When Fe on Si's site in diamond cubic Si (Fd-3m) (charge +1, spin 3/2, about Cs symmetry, nucleus: Si with 4 Si at 2.36 to 2.37 Å, 5.98 Å from the atom with the most spin, mean of 2 alike) is calculated with HSE06 (remark: not fully relaxed; may be spin-contaminated; not a gapped ground state in this method; sensitive to the k-mesh; the isotropic part lacks core polarization), the smallest-magnitude principal value of the ²⁹Si hyperfine tensor is 1.72 MHz, the ²⁹Si principal hyperfine coupling constant (intermediate in magnitude) is 1.89 MHz and the largest-magnitude principal value of the ²⁹Si hyperfine tensor is 4.59 MHz.